Calculated properties

Al4NPAs2 (Cm), +3% biaxial strain in the (001) plane
functional: DFT-r2SCAN
lattice constant a: 14.18 Å
lattice constant b: 3.869 Å
lattice constant c: 6.419 Å
density: 3.271 g/cm³
mean distance to the nearest neighbour: 2.184 Å
shortest distance from P to its first shell of neighbours: 2.324 Å

HfCo2PdSi4 (Pm)
functional: DFT-PBE
lattice constant a: 5.988 Å
lattice constant b: 2.984 Å
lattice constant c: 6.408 Å
density: 7.685 g/cm³
mean distance to the nearest neighbour: 2.379 Å
β of the conventional cell: 103.5 °

alpha-Al2O3 (R-3c), at 9 GPa
functional: DFT-PBEsol
lattice constant a: 4.722 Å
lattice constant c: 12.86 Å
density: 4.092 g/cm³
mean distance to the nearest neighbour: 1.840 Å
shortest distance from O to its first shell of neighbours: 1.840 Å
longest distance from O to its first shell of neighbours: 1.952 Å
experiment: Al2O3 (sapphire, R-3c) at ambient pressure: a = 4.758 Å; Al2O3 (trigonal, R-3c) at ambient pressure: density 3.9 g/cm³

SnHfS<sub>2</sub>Se<sub>2</sub> (No. 156), (0001) plane strained biaxially by -3%
functional: PBE+D3(BJ)
lattice constant a: 3.595 Å
lattice constant c: 12.08 Å
density: 6.375 g/cm³
mean distance to the nearest neighbour: 2.583 Å
shortest distance from S to its first shell of neighbours: 2.523 Å
longest distance from S to its first shell of neighbours: 2.567 Å

cubic perovskite HfPbO<sub>3</sub>
functional: DFT-PBE
lattice constant a: 4.153 Å
density: 10.06 g/cm³
mean distance to the nearest neighbour: 2.248 Å

Hf4CP4 (I4/mmm), -3.6% biaxial strain in the (001) plane
functional: DFT-PBEsol
lattice constant a: 4.390 Å
lattice constant c: 21.13 Å
density: 6.931 g/cm³
mean distance to the nearest neighbour: 2.398 Å
shortest distance from Hf to its first shell of neighbours: 2.195 Å
longest distance from Hf to its first shell of neighbours: 2.520 Å

Fe<sub>2</sub>MnGe (No. 166), (0001) plane strained biaxially by -1.5%
functional: DFT-PBE
remark: doubtful
lattice constant a: 3.967 Å
lattice constant c: 9.977 Å
density: 8.768 g/cm³
mean distance to the nearest neighbour: 2.431 Å
shortest distance from Fe to its first shell of neighbours: 2.426 Å
longest distance from Fe to its first shell of neighbours: 2.868 Å

AlGaScN<sub>3</sub> (No. 44), (001) plane strained biaxially by +2%
functional: DFT-PBE
lattice constant a: 3.087 Å
lattice constant b: 4.475 Å
lattice constant c: 8.969 Å
density: 4.923 g/cm³
mean distance to the nearest neighbour: 2.102 Å
shortest distance from Ga to its first shell of neighbours: 2.086 Å

CrBaRbO<sub>3</sub> (No. 64)
functional: PBE+U
lattice constant a: 5.962 Å
lattice constant b: 11.77 Å
lattice constant c: 13.18 Å

NiS (No. 225), under uniaxial strain of +1.5% in the [111] direction
functional: DFT-PBE
lattice constant a: 4.744 Å
density: 5.646 g/cm³
mean distance to the nearest neighbour: 2.372 Å
shortest distance from Ni to its first shell of neighbours: 2.372 Å
longest distance from Ni to its first shell of neighbours: 2.372 Å
mean transverse strain: -0.544 %
experiment: unstrained NiS (phase not stated): density 5.3 g/cm³

TiMnCdO<sub>4</sub> (No. 74)
functional: PBE+U
lattice constant a: 6.183 Å
lattice constant b: 6.280 Å
lattice constant c: 9.232 Å

ScTaN2 (P63/mmc)
functional: DFT-PBE
lattice constant a: 3.072 Å
lattice constant c: 10.61 Å
density: 9.727 g/cm³
mean distance to the nearest neighbour: 2.212 Å
shortest distance from Sc to its first shell of neighbours: 2.210 Å
longest distance from Sc to its first shell of neighbours: 2.210 Å
experiment: a = 3.053, c = 10.569 Å (ScMN2-type (inverse MAX phase), powder X-ray diffraction)

LiCl (No. 139)
functional: rev-vdW-DF2
lattice constant a: 3.502 Å
density: 1.749 g/cm³
mean distance to the nearest neighbour: 2.472 Å
experiment: LiCl (cubic, Fm-3m): density 2.07 g/cm³ (298 K)

GaInSe<sub>2</sub>Te (No. 160), 3 GPa
functional: PBE+D3(BJ)
lattice constant a: 3.915 Å
lattice constant c: 26.14 Å
density: 6.749 g/cm³
mean distance to the nearest neighbour: 2.695 Å
shortest distance from In to its first shell of neighbours: 2.666 Å
longest distance from In to its first shell of neighbours: 2.863 Å

VGaCs<sub>4</sub>As<sub>4</sub> (No. 23)
functional: DFT-PBEsol
lattice constant a: 6.218 Å
lattice constant b: 7.755 Å
lattice constant c: 14.42 Å
density: 4.548 g/cm³
mean distance to the nearest neighbour: 2.820 Å
shortest distance from As to its first shell of neighbours: 2.383 Å

Al<sub>2</sub>Ga<sub>2</sub>N<sub>3</sub>P (No. 8), under uniaxial strain of +1.2% in the [010] direction
functional: DFT-PBE
lattice constant a: 12.30 Å
lattice constant b: 3.396 Å
lattice constant c: 5.777 Å
density: 4.097 g/cm³
mean distance to the nearest neighbour: 1.993 Å
shortest distance from Ga to its first shell of neighbours: 2.011 Å

GaInSSe (No. 187)
functional: PBE+D3(BJ)
lattice constant a: 3.805 Å
lattice constant c: 16.01 Å
density: 4.890 g/cm³
mean distance to the nearest neighbour: 2.510 Å
shortest distance from In to its first shell of neighbours: 2.612 Å
longest distance from In to its first shell of neighbours: 2.778 Å

Pd<sub>4</sub>Gd<sub>3</sub>Si<sub>4</sub> (No. 71)
functional: PBE+U
lattice constant a: 4.183 Å
lattice constant b: 6.996 Å
lattice constant c: 13.84 Å

Ga<sub>2</sub>In<sub>3</sub>Sb<sub>5</sub> (No. 160), (0001) plane strained biaxially by -2%
functional: DFT-PBEsol
lattice constant a: 4.409 Å
lattice constant c: 55.81 Å
density: 5.793 g/cm³
mean distance to the nearest neighbour: 2.698 Å
shortest distance from Sb to its first shell of neighbours: 2.644 Å
longest distance from Sb to its first shell of neighbours: 2.815 Å

Al<sub>12</sub>Mo<sub>2</sub>NbTa (No. 47), under uniaxial strain of -1.2% in the [100] direction
functional: DFT-r2SCAN
lattice constant a: 3.746 Å
lattice constant b: 7.712 Å
lattice constant c: 8.423 Å
density: 5.388 g/cm³
mean distance to the nearest neighbour: 2.677 Å
shortest distance from Mo to its first shell of neighbours: 2.619 Å

CoF (No. 225), 10 GPa
functional: DFT (LDA)
lattice constant a: 4.275 Å
density: 6.624 g/cm³
mean distance to the nearest neighbour: 2.138 Å
mean distance from the Co site to its 6 nearest neighbours: 2.138 Å

NbWIr6 (P-6m2), +1% uniaxial strain along [0001]
functional: DFT-PBEsol
lattice constant a: 5.489 Å
lattice constant c: 4.446 Å
density: 20.47 g/cm³
mean distance to the nearest neighbour: 2.717 Å
shortest distance from Ir to its first shell of neighbours: 2.698 Å
longest distance from Ir to its first shell of neighbours: 2.791 Å

In<sub>4</sub>P<sub>3</sub>Sb (No. 38)
functional: DFT-r2SCAN
lattice constant a: 4.286 Å
lattice constant b: 8.595 Å
lattice constant c: 12.15 Å
density: 4.999 g/cm³
mean distance to the nearest neighbour: 2.593 Å

VMoS<sub>4</sub> (No. 187), 0.5 GPa
functional: rev-vdW-DF2
lattice constant a: 3.159 Å
lattice constant c: 11.98 Å
density: 4.414 g/cm³
mean distance to the nearest neighbour: 2.377 Å
shortest distance from Mo to its first shell of neighbours: 2.405 Å
longest distance from Mo to its first shell of neighbours: 2.405 Å